Relaxed structures from a DFT study of Pt on W's site at the 1/2⟨111⟩ 71° mixed dislocation in W (Im-3m)

They can include metastable forms and reference structures, such as a clean host or a free molecule. Learned potentials proposed many of the starting structures, and made any amorphous part.

The defect in the dipole's cell (PtW608), relaxed in PBEsol with the first 426 atoms held:
609
Lattice="37.532 0 -0.4553 1.2473 31.2353 0.4388 0 0 8.1959" pbc="T T T"
W 36.922 8.81 -0.157
W 33.022 10.916 -0.154
W 36.726 13.341 -0.213
W 25.342 1.913 -0.13
W 33.29 2.059 -0.055
W 29.279 4.149 -0.1
W 21.42 4.219 -0.142
W 37.208 4.397 -0.07
W 25.363 6.362 -0.116
W 33.159 6.452 -0.11
W 17.566 6.561 -0.118
W 29.231 8.595 -0.12
W 21.526 8.669 -0.101
W 25.385 10.83 -0.106
W 17.797 11.057 -0.054
W 29.192 13.066 -0.135
W 21.614 13.177 -0.065
W 37.399 0.061 0.01
W 13.908 8.953 -0.039
W 6.756 9.249 0.12
W 10.371 11.446 0.058
W 2.994 11.273 0.212
W 26.29 24.372 0.174
W 22.369 26.709 0.159
W 22.564 31.059 0.244
W 3.523 6.744 0.343
W 26.559 28.706 0.284
W 30.724 26.583 0.443
W 30.574 30.956 0.372
W 3.838 2.419 0.469
W 34.691 28.949 0.456
W 7.907 4.784 0.565
W 35.304 20.107 0.642
W 34.958 24.601 0.555
W 20.04 2.066 0.737
W 11.978 2.424 0.666
W 35.546 11.012 0.735
W 35.432 15.554 0.689
W 31.661 17.626 0.715
W 31.445 22.164 0.694
W 27.98 1.911 0.811
W 24.043 4.155 0.781
W 31.907 4.207 0.823
W 16.131 4.413 0.751
W 27.957 6.356 0.797
W 20.171 6.474 0.792
W 35.771 6.537 0.798
W 12.288 6.76 0.789
W 24.091 8.611 0.802
W 31.803 8.641 0.783
W 16.423 8.842 0.838
W 27.934 10.818 0.79
W 20.313 10.959 0.836
W 24.13 13.098 0.822
W 31.718 13.124 0.751
W 27.919 15.289 0.785
W 24.166 17.601 0.849
W 27.91 19.725 0.782
W 35.968 2.169 0.872
W 12.826 11.303 0.92
W 20.399 15.504 0.876
W 24.369 22.143 0.865
W 9.076 9.259 1.008
W 1.271 26.945 0.972
W 5.451 11.428 1.072
W 1.678 13.475 1.123
W 1.591 18.018 1.079
W 25.101 26.576 1.12
W 21.138 28.942 1.104
W 1.912 8.925 1.174
W 25.244 30.956 1.188
W 2.36 4.516 1.311
W 6.277 6.861 1.318
W 29.261 28.708 1.277
W 33.258 31.059 1.315
W 2.561 0.18 1.399
W 6.558 2.53 1.437
W 29.542 24.377 1.395
W 33.459 26.722 1.402
W 37.383 29.07 1.386
W 37.806 20.226 1.523
W 33.908 22.313 1.539
W 37.581 24.701 1.46
W 14.682 2.297 1.61
W 10.719 4.663 1.593
W 34.229 13.221 1.635
W 37.92 15.684 1.569
W 34.142 17.763 1.59
W 30.37 19.81 1.641
W 22.698 1.971 1.667
W 30.627 1.967 1.747
W 26.66 4.128 1.707
W 18.784 4.309 1.671
W 34.549 4.293 1.742
W 22.768 6.404 1.702
W 30.556 6.389 1.712
W 14.949 6.658 1.708
W 26.66 8.584 1.707
W 18.968 8.748 1.732
W 34.368 8.715 1.682
W 30.483 10.849 1.685
W 22.843 10.88 1.731
W 26.659 13.057 1.709
W 30.436 15.331 1.663
W 26.661 17.521 1.716
W 26.745 21.979 1.705
W 11.452 9.096 1.848
W 15.3 11.17 1.795
W 19.111 13.28 1.779
W 22.894 15.396 1.759
W 22.994 19.936 1.793
W 7.911 11.514 1.931
W 23.532 24.479 1.924
W 4.376 9.074 2.019
W 4.16 13.613 1.998
W 23.842 28.814 2.048
W 19.877 31.177 2.043
W 0.517 11.131 2.072
W 27.912 26.455 2.149
W 27.909 30.916 2.146
W 0.861 6.637 2.158
W 31.981 28.82 2.245
W 35.952 31.177 2.249
W 1.129 2.289 2.257
W 5.096 4.655 2.27
W 36.144 26.841 2.329
W 9.261 2.533 2.429
W 36.43 22.428 2.415
W 32.297 24.494 2.371
W 17.369 2.176 2.541
W 9.531 6.867 2.54
W 36.726 13.341 2.519
W 32.94 15.429 2.542
W 36.627 17.897 2.471
W 32.826 19.965 2.501
W 25.342 1.913 2.602
W 29.279 4.149 2.632
W 21.42 4.219 2.59
W 13.451 4.529 2.555
W 25.363 6.362 2.616
W 33.159 6.452 2.622
W 17.566 6.561 2.614
W 29.231 8.595 2.612
W 21.526 8.669 2.631
W 36.922 8.81 2.575
W 25.385 10.83 2.626
W 33.022 10.916 2.578
W 29.192 13.066 2.597
W 25.4 15.314 2.639
W 29.167 17.53 2.582
W 29.065 21.989 2.593
W 37.399 0.061 2.742
W 33.29 2.059 2.677
W 37.208 4.397 2.662
W 13.908 8.953 2.693
W 17.797 11.057 2.678
W 21.614 13.177 2.667
W 21.683 17.723 2.705
W 25.449 19.793 2.655
W 10.371 11.446 2.79
W 2.529 29.18 2.769
W 6.756 9.249 2.852
W 2.994 11.273 2.944
W 2.88 15.809 2.904
W 26.289 24.372 2.905
W 22.369 26.709 2.891
W 26.559 28.706 3.016
W 22.564 31.059 2.976
W 3.523 6.744 3.075
W 30.574 30.956 3.104
W 3.838 2.419 3.201
W 30.724 26.583 3.175
W 34.69 28.949 3.188
W 7.907 4.784 3.297
W 34.958 24.601 3.287
W 11.978 2.424 3.398
W 35.432 15.554 3.421
W 31.661 17.626 3.447
W 35.304 20.107 3.374
W 31.445 22.164 3.426
W 27.98 1.911 3.543
W 20.04 2.066 3.469
W 24.043 4.155 3.513
W 16.131 4.413 3.483
W 27.957 6.356 3.529
W 20.171 6.474 3.524
W 35.771 6.537 3.53
W 12.288 6.76 3.521
W 24.091 8.611 3.534
W 31.803 8.641 3.515
W 27.934 10.818 3.522
W 35.546 11.012 3.467
W 31.718 13.124 3.483
W 27.919 15.289 3.517
W 27.909 19.725 3.514
W 35.968 2.169 3.604
W 31.907 4.207 3.555
W 16.423 8.842 3.57
W 20.313 10.959 3.568
W 24.13 13.098 3.554
W 20.399 15.504 3.608
W 24.166 17.601 3.581
W 24.369 22.143 3.597
W 9.076 9.259 3.741
W 12.826 11.303 3.652
W 1.271 26.945 3.704
W 5.451 11.428 3.804
W 1.591 18.018 3.811
W 21.138 28.942 3.835
W 1.912 8.925 3.906
W 1.678 13.475 3.855
W 25.101 26.576 3.852
W 25.244 30.956 3.92
W 2.36 4.516 4.043
W 6.277 6.861 4.05
W 29.261 28.708 4.009
W 33.258 31.059 4.047
W 2.561 0.18 4.131
W 29.542 24.378 4.127
W 33.459 26.722 4.134
W 37.383 29.07 4.118
W 6.558 2.53 4.169
W 37.581 24.701 4.192
W 14.682 2.297 4.342
W 10.719 4.663 4.325
W 37.92 15.684 4.301
W 34.142 17.763 4.322
W 37.806 20.226 4.255
W 33.908 22.313 4.271
W 22.698 1.971 4.399
W 26.66 4.128 4.439
W 18.784 4.309 4.403
W 22.768 6.404 4.434
W 30.556 6.389 4.444
W 14.949 6.658 4.44
W 26.66 8.584 4.439
W 34.368 8.715 4.414
W 30.483 10.849 4.417
W 26.659 13.057 4.441
W 34.229 13.221 4.367
W 30.436 15.331 4.395
W 26.661 17.521 4.448
W 30.37 19.81 4.373
W 26.745 21.979 4.436
W 30.627 1.967 4.479
W 34.549 4.293 4.474
W 18.968 8.748 4.464
W 22.843 10.88 4.463
W 15.3 11.17 4.526
W 19.111 13.28 4.511
W 22.894 15.396 4.491
W 22.995 19.936 4.525
W 11.452 9.096 4.58
W 7.911 11.514 4.663
W 4.16 13.613 4.73
W 23.532 24.479 4.656
W 4.376 9.074 4.751
W 0.517 11.131 4.804
W 23.842 28.814 4.78
W 19.877 31.177 4.775
W 0.861 6.637 4.89
W 27.912 26.455 4.881
W 27.908 30.916 4.878
W 1.129 2.289 4.989
W 5.096 4.655 5.002
W 31.981 28.82 4.977
W 35.952 31.177 4.981
W 36.43 22.428 5.147
W 32.297 24.494 5.102
W 36.144 26.841 5.061
W 9.261 2.533 5.161
W 36.627 17.897 5.203
W 32.826 19.965 5.233
W 25.342 1.913 5.334
W 17.369 2.176 5.273
W 21.42 4.219 5.322
W 13.451 4.529 5.287
W 25.363 6.362 5.348
W 17.566 6.561 5.346
W 9.53 6.866 5.272
W 29.231 8.595 5.344
W 36.922 8.81 5.307
W 33.022 10.916 5.31
W 29.192 13.066 5.329
W 36.726 13.341 5.251
W 32.94 15.429 5.274
W 29.167 17.53 5.314
W 29.065 21.989 5.325
W 33.29 2.059 5.409
W 29.279 4.149 5.364
W 37.207 4.397 5.394
W 33.159 6.452 5.354
W 21.526 8.669 5.363
W 13.908 8.953 5.425
W 25.385 10.83 5.358
W 17.797 11.057 5.41
W 21.614 13.177 5.399
W 25.4 15.314 5.371
W 21.683 17.723 5.437
W 25.449 19.793 5.387
W 37.399 0.061 5.474
W 10.371 11.446 5.522
W 2.529 29.18 5.501
W 6.756 9.249 5.584
W 2.88 15.809 5.636
W 26.29 24.372 5.637
W 22.369 26.709 5.623
W 2.994 11.273 5.676
W 26.559 28.706 5.748
W 22.564 31.059 5.708
W 3.523 6.744 5.807
W 30.574 30.956 5.836
W 3.838 2.419 5.933
W 30.724 26.583 5.907
W 34.69 28.949 5.92
W 7.907 4.784 6.029
W 34.958 24.601 6.019
W 11.978 2.424 6.13
W 35.304 20.107 6.106
W 20.04 2.066 6.201
W 24.043 4.155 6.245
W 16.131 4.413 6.215
W 31.803 8.641 6.246
W 35.546 11.012 6.199
W 31.718 13.124 6.215
W 27.919 15.289 6.249
W 35.432 15.554 6.153
W 31.661 17.626 6.179
W 27.909 19.725 6.246
W 31.445 22.164 6.158
W 27.98 1.911 6.275
W 35.968 2.169 6.336
W 31.907 4.207 6.287
W 27.957 6.356 6.261
W 20.171 6.474 6.256
W 35.771 6.537 6.262
W 12.288 6.76 6.253
W 24.091 8.611 6.266
W 16.423 8.842 6.302
W 27.934 10.818 6.254
W 20.313 10.959 6.3
W 24.13 13.098 6.286
W 20.399 15.504 6.34
W 24.166 17.601 6.313
W 24.369 22.143 6.329
W 12.826 11.303 6.384
W 1.271 26.945 6.436
W 9.076 9.26 6.472
W 5.451 11.428 6.536
W 1.591 18.018 6.543
W 1.912 8.925 6.638
W 1.678 13.475 6.587
W 25.101 26.576 6.584
W 21.138 28.942 6.567
W 29.261 28.708 6.741
W 25.244 30.956 6.652
W 2.36 4.516 6.775
W 6.277 6.861 6.782
W 33.258 31.059 6.779
W 2.561 0.18 6.863
W 6.558 2.53 6.901
W 29.542 24.377 6.859
W 37.581 24.701 6.924
W 33.459 26.722 6.866
W 37.383 29.07 6.85
W 37.92 15.684 7.033
W 37.806 20.226 6.987
W 33.908 22.313 7.003
W 22.698 1.971 7.132
W 14.682 2.297 7.074
W 18.784 4.309 7.135
W 10.719 4.663 7.057
W 34.368 8.715 7.146
W 30.483 10.849 7.149
W 34.229 13.221 7.099
W 30.436 15.331 7.127
W 34.142 17.763 7.054
W 30.37 19.81 7.105
W 30.627 1.967 7.211
W 26.66 4.128 7.171
W 34.549 4.293 7.206
W 22.768 6.404 7.166
W 30.556 6.389 7.176
W 14.949 6.658 7.172
W 26.66 8.584 7.171
W 18.968 8.748 7.196
W 22.843 10.88 7.195
W 26.659 13.057 7.173
W 19.111 13.28 7.243
W 22.894 15.396 7.223
W 26.661 17.521 7.18
W 26.745 21.979 7.169
W 11.452 9.096 7.312
W 15.3 11.17 7.259
W 22.995 19.936 7.257
W 7.911 11.514 7.395
W 23.532 24.479 7.388
W 4.376 9.074 7.483
W 0.517 11.131 7.536
W 4.16 13.613 7.462
W 23.842 28.814 7.512
W 19.877 31.177 7.507
W 0.861 6.637 7.622
W 27.912 26.455 7.613
W 27.909 30.916 7.61
W 1.129 2.289 7.721
W 5.096 4.655 7.734
W 31.981 28.82 7.709
W 35.952 31.177 7.713
W 32.297 24.494 7.835
W 36.144 26.841 7.793
W 9.261 2.532 7.893
W 36.627 17.897 7.935
W 36.43 22.428 7.879
W 17.369 2.176 8.005
W 13.451 4.529 8.019
W 9.531 6.866 8.004
W 32.94 15.429 8.006
W 29.167 17.53 8.046
W 32.826 19.965 7.965
W 25.4 15.314 8.103
W 25.449 19.793 8.119
W 29.065 21.989 8.057
W 21.683 17.723 8.169
W 2.529 29.18 8.234
W 2.88 15.809 8.368
W 6.654 13.709 0.131
W 7.911 0.324 0.569
W 15.943 0.062 0.672
W 16.619 13.394 0.893
W 16.708 17.96 0.934
W 20.522 20.069 0.92
W 9.159 13.717 0.997
W 12.927 15.845 0.955
W 9.157 18.173 1.009
W 5.34 20.391 1.028
W 12.964 20.388 0.963
W 1.453 22.523 1.032
W 16.863 22.491 0.987
W 9.193 22.654 0.984
W 20.873 24.581 1.006
W 5.266 24.85 1.001
W 13.036 24.807 0.989
W 17.035 26.929 1.043
W 9.154 27.12 1.012
W 5.192 29.273 0.968
W 13.122 29.266 1.046
W 5.385 15.907 1.052
W 10.575 0.281 1.525
W 15.421 15.735 1.837
W 19.2 17.847 1.821
W 11.654 13.639 1.863
W 7.903 15.951 1.931
W 11.692 18.142 1.892
W 15.507 20.279 1.879
W 7.887 20.422 1.924
W 19.397 22.396 1.877
W 4.018 22.598 1.931
W 11.729 22.627 1.94
W 15.65 24.767 1.924
W 7.863 24.881 1.917
W 3.914 27.032 1.89
W 11.779 27.083 1.933
W 7.841 29.326 1.905
W 4.104 18.115 1.963
W 19.689 26.826 1.962
W 15.781 29.173 1.977
W 5.246 0.282 2.342
W 13.255 0.179 2.469
W 14.136 13.516 2.74
W 17.91 15.621 2.723
W 10.42 15.925 2.807
W 14.202 18.072 2.773
W 6.629 18.173 2.85
W 18.024 20.183 2.769
W 10.436 20.409 2.818
W 21.912 22.286 2.753
W 6.6 22.644 2.827
W 14.295 22.57 2.815
W 18.256 24.677 2.832
W 2.662 24.787 2.823
W 10.457 24.877 2.829
W 14.394 27.01 2.848
W 6.541 27.091 2.814
W 10.478 29.327 2.844
W 6.654 13.709 2.863
W 2.8 20.323 2.868
W 18.451 29.062 2.905
W 7.912 0.322 3.3
W 15.943 0.062 3.403
W 16.619 13.394 3.624
W 9.161 13.718 3.728
W 12.927 15.843 3.686
W 16.71 17.959 3.665
W 9.167 18.192 3.743
W 20.52 20.069 3.651
W 12.978 20.358 3.716
W 16.841 22.491 3.721
W 9.161 22.655 3.738
W 20.87 24.581 3.738
W 13.053 24.835 3.744
W 5.264 24.85 3.733
W 9.167 27.101 3.746
W 5.194 29.271 3.7
W 5.385 15.909 3.783
W 5.338 20.391 3.76
W 1.453 22.523 3.764
W 17.037 26.93 3.775
W 13.122 29.267 3.778
W 10.576 0.282 4.258
W 11.655 13.639 4.596
W 15.421 15.736 4.568
W 19.2 17.847 4.554
W 11.69 18.142 4.623
W 15.507 20.281 4.609
W 19.398 22.397 4.608
W 11.73 22.629 4.611
W 7.864 24.884 4.646
W 3.914 27.032 4.623
W 7.84 29.328 4.635
W 7.902 15.95 4.661
W 4.104 18.115 4.695
W 7.887 20.42 4.654
W 4.019 22.598 4.661
W 15.651 24.764 4.653
W 19.688 26.826 4.695
W 11.775 27.084 4.662
W 15.78 29.172 4.707
W 5.246 0.282 5.074
W 13.256 0.181 5.2
W 14.137 13.514 5.472
W 17.91 15.619 5.454
W 10.421 15.927 5.538
W 14.212 18.05 5.506
W 18.022 20.183 5.5
W 21.912 22.286 5.485
W 6.543 27.09 5.546
W 6.654 13.709 5.595
W 6.631 18.175 5.581
W 2.797 20.323 5.6
W 10.449 20.438 5.573
W 6.578 22.644 5.561
W 14.262 22.571 5.57
W 18.253 24.677 5.564
W 2.66 24.787 5.555
W 10.474 24.849 5.584
W 14.408 27.029 5.582
W 18.453 29.064 5.636
W 10.479 29.324 5.576
W 7.912 0.322 6.032
W 15.942 0.061 6.136
W 16.62 13.394 6.356
W 12.926 15.844 6.419
W 16.709 17.961 6.399
W 20.52 20.069 6.383
W 12.995 20.326 6.438
W 16.853 22.491 6.444
W 5.194 29.272 6.432
W 9.16 13.719 6.461
W 5.385 15.909 6.515
W 9.162 18.182 6.467
W 5.339 20.39 6.493
W 1.453 22.523 6.497
W 9.119 22.658 6.458
W 20.871 24.581 6.47
W 5.265 24.851 6.466
W 13.074 24.872 6.463
W 17.037 26.929 6.507
W 9.159 27.111 6.47
W 13.122 29.267 6.51
W 10.575 0.283 6.99
W 11.655 13.638 7.328
W 15.421 15.734 7.301
W 19.201 17.846 7.286
W 15.507 20.279 7.342
W 19.399 22.396 7.341
W 7.902 15.949 7.393
W 4.103 18.114 7.427
W 11.691 18.14 7.356
W 7.888 20.421 7.387
W 4.017 22.598 7.394
Pt 11.731 22.631 7.372
W 15.65 24.765 7.386
W 7.863 24.882 7.379
W 19.69 26.826 7.427
W 3.913 27.032 7.355
W 11.777 27.084 7.396
W 15.781 29.174 7.441
W 7.839 29.329 7.367
W 5.246 0.281 7.806
W 13.255 0.179 7.933
W 14.136 13.516 8.204
W 17.91 15.62 8.186
W 14.207 18.061 8.243
W 18.023 20.183 8.232
W 21.912 22.286 8.216
W 10.421 15.926 8.27
W 6.63 18.174 8.312
W 2.8 20.323 8.332
W 10.417 20.376 8.293
W 6.588 22.644 8.299
W 14.337 22.572 8.291
W 18.254 24.678 8.295
W 2.662 24.787 8.287
W 10.438 24.912 8.305
W 14.402 27.021 8.32
W 6.541 27.09 8.278
W 10.479 29.325 8.307
W 18.451 29.062 8.368
